First-principles data

* Ti/Pt(111) (single adatom, B step, triangular microfacet): transition-state theory on RPBE with PBEsol's prefactor (remark: the same calculation in r2SCAN+rVV10 missed its lab check on barriers; the adatom is metastable, as it's lower once it enters or rearranges the surface; the program warned about an electronic state) rate per path of descending the step by a hop (25 °C) 2.5 s⁻¹, rate per path of descending the step by a hop (100 °C) 680 s⁻¹, rate per path of descending the step by a hop (250 °C) 410000 s⁻¹, rate per path of descending the step by a hop (400 °C) 1.4e+07 s⁻¹